Computed values

Formula, Case, Theory, Remark, Thermochemical threshold energy at 0 K [eV]
the gas-phase ion-pair formation e⁻ + AuMe2(PMe3) → AuMe(PMe3)⁺ + CH3⁻ + e⁻, -, ωB97M-V//ωB97X-D3(BJ), not checked against measurements, 7.88
gas-phase MoF2⁺ production via e⁻ + MoF2(NH2) → MoF2⁺ + NH2 + 2e⁻, -, r2SCAN-D4//ωB97X-D3(BJ), not checked against measurements, 12.55
gas-phase dissociative ionization e⁻ + Mo(NtBu)Cl → Mo(NtBu)⁺ + Cl + 2 e⁻, -, PBE0-D3(BJ)//ωB97X-D3(BJ), not checked against measurements, 10.92
gas-phase fragmentation of TaCl4(NC4H8) into separated NC4H8⁺ (isomerized) and TaCl4⁻ ions by inelastic electron scattering, ligand: pyrrolidino, PBE0-D3(BJ)//ωB97X-D3(BJ), not checked against measurements; a ground state's spin is unsure, 6.76